Calculated properties

AM05 predicts that a Ga dopant on a Zn site in lithium niobate-type ZnGeO<sub>3</sub> (1 in 8) (remark: doubtful: it includes the strain energy of another functional's geometry) has a substitution energy of 0.03 eV.
r2SCAN predicts that a Ru dopant on a Nb site in rock-salt NbC (Fm-3m, No. 225) (1 in 16) has a substitution energy of 3.48 eV.
r2SCAN-L gives a Re dopant on a Si site in Ti<sub>5</sub>Si<sub>3</sub> (P6<sub>3</sub>/mcm, No. 193) (1 in 12) (remark: doubtful: it includes the strain energy of another functional's geometry) a substitution energy of 2.18 eV.
WC gives Zn substituting for Hg in RhHg2 (P4/mmm) (1 in 16) (remark: doubtful: it includes the strain energy of another functional's geometry) a substitution energy of -0.08 eV.